Simulation summary

Crystal & Case & Method & Remark & Result \\
\hline
Langmuir–Hinshelwood step cyclo[CCH(O)CH$_2$CH$_2$CCHCH$_2$CH$_2$](a) + O(a) → cyclo[CCH(O)CH$_2$CH$_2$CCHCH$_2$CH](a) + OH(a) over Rh(211) & - & rev-vdW-DF2 & - & C-H distance in the transition state (breaking bond) 1.43 Å; H-O distance in the transition state (forming bond) 1.34 Å; magnitude of the transition state's imaginary frequency (rigid slab) 1581 cm-1; net Bader charge on the adsorbate in the transition state -1.30 e; zero-point correction to the forward barrier -0.10 eV \\
the reaction CH3CCH2* → CH2CCH2* + H* on Ni/Si-terminated NiSi(111) & - & rev-vdW-DF2 & - & C-H distance in the transition state (breaking bond) 1.47 Å; magnitude of the transition state's imaginary frequency (rigid slab) 845 cm-1; net Bader charge on the adsorbate in the transition state -1.41 e; zero-point correction to the forward barrier -0.17 eV \\
reaction Ni(Cp)* → Ni(cyclo[CCHCHCHCH])* + H* on Ni(111) & - & rev-vdW-DF2 & the barrier may be too low, as DFT didn't follow the whole path & C-H distance in the transition state (breaking bond) 1.77 Å; magnitude of the transition state's imaginary frequency (rigid slab) 540 cm-1; net Bader charge on the adsorbate in the transition state -0.28 e; zero-point correction to the forward barrier -0.21 eV \\
cyclo[C(CH$_2$CH$_3$)CH$_2$CH$_2$CH$_2$CH$_2$CH]* + * → cyclo[C(CH$_2$CH$_3$)CH$_2$CH$_2$CH$_2$CHCH]* + H* over Ru(0001) & - & rev-vdW-DF2 & - & C-H distance in the transition state (breaking bond) 1.46 Å; magnitude of the transition state's imaginary frequency (rigid slab) 806 cm-1; net Bader charge on the adsorbate in the transition state -0.24 e; zero-point correction to the forward barrier -0.13 eV \\
Langmuir–Hinshelwood step cyclo[C(CHC)CCCHCHCH](a) + O(a) → cyclo[C(CC)CCCHCHCH](a) + OH(a) over Mo(321) & - & rev-vdW-DF2 & - & C-H distance in the transition state (breaking bond) 1.58 Å; H-O distance in the transition state (forming bond) 1.25 Å; magnitude of the transition state's imaginary frequency (rigid slab) 1638 cm-1; net Bader charge on the adsorbate in the transition state -3.23 e; zero-point correction to the forward barrier -0.13 eV \\
the reaction CH3CHCH* → CH3CCH* + H* on Ni-terminated δ-Ni2Si(100) (axes b < a < c) & - & rev-vdW-DF2 & - & C-H distance in the transition state (breaking bond) 1.72 Å; magnitude of the transition state's imaginary frequency (rigid slab) 705 cm-1; net Bader charge on the adsorbate in the transition state -1.01 e; zero-point correction to the forward barrier -0.17 eV \\
reaction Ti(N(CH3)2)3(Cp)* → Ti(cyclo[CCHCHCHCH])(N(CH3)2)3* + H* on Si-terminated TiSi(210) (axes b < c < a) & - & rev-vdW-DF2 & the barrier may be too low, as DFT didn't follow the whole path & C-H distance in the transition state (breaking bond) 1.50 Å; magnitude of the transition state's imaginary frequency (rigid slab) 665 cm-1; net Bader charge on the adsorbate in the transition state -0.74 e; zero-point correction to the forward barrier -0.19 eV \\
Ni(CH$_2$CHCH$_2$)(a) → Ni(CH$_2$CCH$_2$)(a) + H(a) on the Si-terminated (111) face of NiSi$_2$ & - & rev-vdW-DF2 & the barrier may be too low, as DFT didn't follow the whole path & C-H distance in the transition state (breaking bond) 2.04 Å; magnitude of the transition state's imaginary frequency (rigid slab) 469 cm-1; net Bader charge on the adsorbate in the transition state -0.91 e; zero-point correction to the forward barrier -0.20 eV \\
the reaction (EtCp)* → cyclo[C(CHCH3)CHCHCHCH]* + H* on Al/Co-terminated CoAl(110) & - & rev-vdW-DF2 & - & C-H distance in the transition state (breaking bond) 1.46 Å; magnitude of the transition state's imaginary frequency (rigid slab) 680 cm-1; net Bader charge on the adsorbate in the transition state -0.86 e; zero-point correction to the forward barrier -0.17 eV \\
reaction cyclo[CCHCHCHCH]* → cyclo[CCCHCHCH]* + H* on Al-terminated RuAl(100) & - & rev-vdW-DF2 & - & C-H distance in the transition state (breaking bond) 1.83 Å; magnitude of the transition state's imaginary frequency (rigid slab) 793 cm-1; net Bader charge on the adsorbate in the transition state -2.49 e; zero-point correction to the forward barrier -0.17 eV \\
reaction MoCp2* → Mo(cyclo[CCHCHCHCH])(Cp)* + H* on Si-terminated Mo3Si(110) & - & rev-vdW-DF2 & - & C-H distance in the transition state (breaking bond) 1.59 Å; magnitude of the transition state's imaginary frequency (rigid slab) 999 cm-1; net Bader charge on the adsorbate in the transition state -0.20 e; zero-point correction to the forward barrier -0.11 eV \\
reaction Ir(MeCp)(chd)* + O* → Ir(cyclo[CH2CHCHCHCHCH])(MeCp)* + OH* on Ir(211) & chd: 1,3-cyclohexadiene & rev-vdW-DF2 & a much lower path may exist & C-H distance in the transition state (breaking bond) 1.39 Å; H-O distance in the transition state (forming bond) 1.47 Å; magnitude of the transition state's imaginary frequency (rigid slab) 1207 cm-1; net Bader charge on the adsorbate in the transition state -0.72 e; zero-point correction to the forward barrier -0.11 eV \\
CH$_3$CHCH* → CH$_3$CCH* + H* on Co/Si-terminated CoSi$_2$(110) & - & rev-vdW-DF2 & - & C-H distance in the transition state (breaking bond) 1.42 Å; magnitude of the transition state's imaginary frequency (rigid slab) 432 cm-1; net Bader charge on the adsorbate in the transition state -1.42 e; zero-point correction to the forward barrier -0.14 eV \\
reaction cyclo[CH$_2$CH$_2$CH$_2$CH$_2$CH]* → cyclo[CH$_2$CH$_2$CH$_2$CHCH]* + H* on Si-terminated TaSi$_2$(10-12) & - & rev-vdW-DF2 & - & C-H distance in the transition state (breaking bond) 1.71 Å; magnitude of the transition state's imaginary frequency (rigid slab) 838 cm-1; net Bader charge on the adsorbate in the transition state -1.07 e; zero-point correction to the forward barrier -0.16 eV \\
reaction Ni(acac)2* → Ni(CH3C(O)CC(CH3)O)(acac)* + H* on Al/Ni-terminated NiAl(110) precovered with 21.9 Ni per nm² & 1.64 nm² cell, acac: acetylacetonate & rev-vdW-DF2 & the surface itself rearranges; the program warned about an electronic state & C-H distance in the transition state (breaking bond) 1.84 Å; magnitude of the transition state's imaginary frequency (rigid slab) 629 cm-1; net Bader charge on the adsorbate in the transition state -0.87 e; zero-point correction to the forward barrier -0.22 eV \\
reaction cyclo[C(CH2CH3)CH2CH2CHCH]* → EtCpH* + H* on Ru/Si-terminated CsCl-type RuSi(110) & EtCpH: 1-ethylcyclopentadiene & rev-vdW-DF2 & - & C-H distance in the transition state (breaking bond) 1.77 Å; magnitude of the transition state's imaginary frequency (rigid slab) 315 cm-1; net Bader charge on the adsorbate in the transition state -0.36 e; zero-point correction to the forward barrier -0.13 eV \\
CH$_3$O(ads) → HCHO(ads) + H(ads) on Si-terminated RhSi(011) (MnP type, axes b < a < c) & - & rev-vdW-DF2 & - & C-H distance in the transition state (breaking bond) 1.66 Å; magnitude of the transition state's imaginary frequency (rigid slab) 764 cm-1; net Bader charge on the adsorbate in the transition state -0.78 e; zero-point correction to the forward barrier -0.17 eV \\
Langmuir–Hinshelwood step cyclo[CH$_2$CH$_2$CHCHCH$_2$CHCHCH](a) + O(a) → cyclo[CH$_2$CHCHCH$_2$CHCHCHCH](a) + OH(a) over Cu(111) & - & rev-vdW-DF2 & - & C-H distance in the transition state (breaking bond) 1.31 Å; H-O distance in the transition state (forming bond) 1.27 Å; magnitude of the transition state's imaginary frequency (rigid slab) 1212 cm-1; net Bader charge on the adsorbate in the transition state -0.89 e; zero-point correction to the forward barrier -0.16 eV \\
surface reaction CH$_2$CCH(a) → CH$_2$CC(a) + H(a) on the N termination of ε-TaN(10-11) & - & rev-vdW-DF2 & - & C-H distance in the transition state (breaking bond) 1.76 Å; magnitude of the transition state's imaginary frequency (rigid slab) 672 cm-1; net Bader charge on the adsorbate in the transition state -1.62 e; zero-point correction to the forward barrier -0.14 eV \\
reaction Mo(N(CH3)2)* → Mo(CH3NCH2)* + H* on Si-terminated tetragonal MoSi2(112) & - & rev-vdW-DF2 & the barrier may be too low, as DFT didn't follow the whole path & C-H distance in the transition state (breaking bond) 1.61 Å; magnitude of the transition state's imaginary frequency (rigid slab) 915 cm-1; net Bader charge on the adsorbate in the transition state -0.43 e; zero-point correction to the forward barrier -0.15 eV \\
dissociation of adsorbed C$_2$H$_5$ into adsorbed CH$_3$CH and H on Mo/N-terminated β-Mo$_2$N(001) & - & rev-vdW-DF2 & - & C-H distance in the transition state (breaking bond) 1.69 Å; magnitude of the transition state's imaginary frequency (rigid slab) 762 cm-1; net Bader charge on the adsorbate in the transition state -0.66 e; zero-point correction to the forward barrier -0.15 eV \\
the reaction CH4* → CH3* + H* on W(110) & - & rev-vdW-DF2 & - & C-H distance in the transition state (breaking bond) 1.50 Å; magnitude of the transition state's imaginary frequency (rigid slab) 1085 cm-1; net Bader charge on the adsorbate in the transition state -0.34 e; zero-point correction to the forward barrier -0.13 eV \\
reaction Ir(EtCp)* → Ir(cyclo[C(CHCH3)CHCHCHCH])* + H* on Al/Ir-terminated IrAl(110) & - & rev-vdW-DF2 & - & C-H distance in the transition state (breaking bond) 1.67 Å; magnitude of the transition state's imaginary frequency (rigid slab) 482 cm-1; net Bader charge on the adsorbate in the transition state -0.84 e; zero-point correction to the forward barrier -0.19 eV \\
elementary step CH$_2$CHCHCCH$_2$* → CH$_2$CCHCCH$_2$* + H* on the Si-terminated (011) surface of PtSi (axes b < a < c) & - & rev-vdW-DF2 & - & C-H distance in the transition state (breaking bond) 1.85 Å; magnitude of the transition state's imaginary frequency (rigid slab) 578 cm-1; net Bader charge on the adsorbate in the transition state -1.22 e; zero-point correction to the forward barrier -0.16 eV \\